* hydroxylated α-cristobalite SiO2(101) (single silanols, 4.9 OH/nm²), band of the O-H stretch of weakly hydrogen-bonded OH bonded to Si (the higher in wavenumber of 2 such; 2 modes per cell) at the reacting site after the step O-Ru(C5H5)* + HCOOH → O-Ru(O2CH)* + CpH (earlier: RuCp2 binds at O-H and loses Cp as CpH), lateral cell size 1.6 nm²: r²SCAN+rVV10 (remark: not checked against measurements; the product may have lower forms) per-cell infrared absorption intensity for light polarized normal to the surface 23 km/mol